Calculated properties

one-shot HSE06 on r2SCAN+rVV10 orbitals and geometries gives a free-standing (101) film of 6 cation layers cut from anatase (I41/amd) TiO2 (2×1 cell, bare, doped with 2 La for Ti and 1 O vacancy per 39 Å² cell, dopants in the second cation layer) (remark: not checked against measurements; the k-mesh can miss a band edge) an ionisation energy (face near the dopants) of 8.07 eV and an ionisation energy (far face) of 8.40 eV.

r2SCAN+rVV10 predicts that an unsupported (001) nanosheet comprising 6 cationic layers of orthorhombic Pca21-HfO2 ([001] polar axis, two-sided H2O adsorption, 2 per side per 26 Å² cell, sides defined by the as-cut polarization) (remark: not checked against measurements; the film left that phase as it relaxed, and what it became depends on the search; sensitive to the arrangement of H; the k-mesh can miss a band edge) has an ionisation energy (polarization's positive face) of 4.89 eV and an ionisation energy (polarization's negative face) of 5.34 eV.

r2SCAN+rVV10 gives a 6-cation-layer (0001) free-standing slab of La2O3 in the hexagonal P-3m1 phase (hkl referred to a 3.9×3.9×6.1 Å cell, p(2×2) surface cell, clean surfaces, 1 Sc substituting La per 53 Å², dopants at the film centre) (remark: not checked against measurements; the k-mesh can miss a band edge) an ionisation energy (face with the higher vacuum level) of 5.74 eV, an ionisation energy (face with the lower vacuum level) of 5.27 eV, an electron affinity (face with the higher vacuum level) of 1.69 eV, an electron affinity (face with the lower vacuum level) of 1.22 eV and a calculated band gap (counting any surface states) of 4.0 eV.

one-shot HSE06 on r2SCAN+rVV10 orbitals and geometries gives an unsupported (101) nanosheet comprising 8 cationic layers of orthorhombic Pca21-Hf0.5Zr0.5O2 (polar axis c, Hf and Zr in alternate planes, with 1 × (3 O replaced by 2 N) on each face per 37 Å² cell, faces named by its polarization as cut) (remark: not checked against measurements; the film left that phase as it relaxed, and what it became depends on the search; the k-mesh can miss a band edge) an ionisation energy (polarization's positive face) of 6.00 eV, an ionisation energy (polarization's negative face) of 5.93 eV, an electron affinity (polarization's positive face) of 1.20 eV, an electron affinity (polarization's negative face) of 1.13 eV and a calculated band gap (counting any surface states) of 4.8 eV.

one-shot HSE06 on r2SCAN+rVV10 orbitals and geometries predicts that a freestanding (110)-oriented rutile SnO2 (P42/mnm) film 4 cation layers thick (2×1 lateral supercell (A = 43 Å²), top and bottom surfaces each carrying 2 HF) (remark: not checked against measurements; sensitive to the arrangement of H; the k-mesh can miss a band edge) has an ionisation energy (mean of both faces) of 9.55 eV, an electron affinity (mean of both faces) of 6.21 eV and a calculated band gap (counting any surface states) of 3.4 eV.

one-shot HSE06 on r2SCAN+rVV10 orbitals and geometries predicts that an unsupported 6-cation-layer HfO2 (001) slab cleaved from the monoclinic P21/c phase (2×1, bare, 2 Lu for Hf and 1 O vacancy per cell (53 Å²), dopants in the cation layer just beneath the outermost one) (remark: not checked against measurements; includes a move of the O vacancy to the surface; the k-mesh can miss a band edge; 4f levels left out) has an ionisation energy (face near the dopants) of 7.10 eV, an ionisation energy (far face) of 8.17 eV, an electron affinity (face near the dopants) of 2.48 eV, an electron affinity (far face) of 3.55 eV and a calculated band gap (counting any surface states) of 4.6 eV.

r2SCAN+rVV10 predicts that a free-standing fluorite-type CeO2 (Fm-3m) nanosheet with (111) faces and 5 cation layers (bare slab subjected to a biaxial strain of -2%) (remark: not checked against measurements; the k-mesh can miss a band edge) has an ionisation energy (mean of both faces) of 6.83 eV, an electron affinity (mean of both faces) of 4.60 eV and a calculated band gap (counting any surface states) of 2.2 eV.

one-shot HSE06 on r2SCAN+rVV10 orbitals and geometries predicts that a free-standing (0001) film of 4 cation layers cut from hexagonal (P-3m1) La2O3 (indexed on a 3.9 × 3.9 × 6.1 Å cell, at -2% biaxial strain, bare) (remark: not checked against measurements; the k-mesh can miss a band edge) has an ionisation energy (mean of both faces) of 6.77 eV, an electron affinity (mean of both faces) of 0.96 eV and a calculated band gap (counting any surface states) of 5.8 eV.

r2SCAN+rVV10 gives an unsupported 6-cation-layer ZrO2 (111) slab cleaved from the monoclinic P21/c phase (Zr-site Al doping in the second metal layer, 2 Al and 1 vacant O site per 49 Å² of film, uncapped) (remark: not checked against measurements; the k-mesh can miss a band edge) an ionisation energy (face near the dopants) of 6.95 eV, an ionisation energy (far face) of 7.12 eV, an electron affinity (face near the dopants) of 2.79 eV, an electron affinity (far face) of 2.96 eV and a calculated band gap (counting any surface states) of 4.2 eV.

r2SCAN+rVV10 gives a freestanding (101)-oriented rutile GeO2 (P42/mnm) film 6 cation layers thick (after in-plane lattice relaxation, areas referred to the as-cut slab, bare surfaces) (remark: not checked against measurements; the k-mesh can miss a band edge) an ionisation energy (mean of both faces) of 7.92 eV, an electron affinity (mean of both faces) of 5.93 eV and a calculated band gap (counting any surface states) of 2.0 eV.

r2SCAN+rVV10 gives an unsupported (001) nanosheet comprising 6 cationic layers of orthorhombic Pca21-Hf0.5Zr0.5O2 (polarization along c, alternating Hf and Zr planes, 1×2 surface cell, 2 × (OH⁻ on +P, H⁺ on −P), 2 La on Hf sites and 1 O vacancy per 53 Å² cell, dopants mid-film) (remark: not checked against measurements; sensitive to the arrangement of H; the k-mesh can miss a band edge) an ionisation energy (polarization's negative face) of 7.01 eV and an electron affinity (polarization's negative face) of 2.93 eV.

one-shot HSE06 on r2SCAN+rVV10 orbitals and geometries predicts that a free-standing (010) film of 6 cation layers cut from polar orthorhombic (Pca21) HfO2 (polar axis c, 2×1 cell, bare, doped with 1 Ti for Hf per 53 Å² cell, dopants in the outermost cation layer at the face with the higher vacuum level before doping) (remark: not checked against measurements; the k-mesh can miss a band edge) has an ionisation energy (face with the higher vacuum level before doping) of 8.72 eV, an ionisation energy (face with the lower vacuum level before doping) of 8.89 eV, an electron affinity (face with the higher vacuum level before doping) of 3.14 eV, an electron affinity (face with the lower vacuum level before doping) of 3.31 eV and a calculated band gap (counting any surface states) of 5.6 eV.

one-shot HSE06 on r2SCAN+rVV10 orbitals and geometries gives a free-standing (010) film of 6 cation layers cut from polar orthorhombic (Pca21) ZrO2 (polar axis c, 2×1 cell, bare, doped with 2 N for O and 1 O vacancy per 54 Å² cell, dopants in the outermost cation layer) (remark: not checked against measurements; the k-mesh can miss a band edge) an ionisation energy (face near the dopants) of 7.34 eV, an ionisation energy (far face) of 8.41 eV, an electron affinity (face near the dopants) of 2.78 eV, an electron affinity (far face) of 3.84 eV and a calculated band gap (counting any surface states) of 4.6 eV.